HSE06 predicts that EuHCl in P4/nmm has an E_g^HSE06 of 2.28 eV.
vdW-DF3-opt2 predicts that Cs2NaAlP2 in Ibam, orthorhombic has an E_form of -0.62 eV atom⁻¹.
r2SCAN gives CuFeS2 in Pna21, orthorhombic a highest magnetic moment on any atom of 3.35 Bohr magnetons, a magnetisation μ_0M of 0.00 T and an energetic preference for ferromagnetism over the lowest-lying alternative ordering of -417 meV per magnetic atom. In experiments on CuFeS2 (chalcopyrite, I-42d), the ordered moment is 3.8 μB (for Fe).
r2SCAN gives MgZrF6 in P42/mcm, tetragonal a net spin moment of 0.00 μ_B/atom.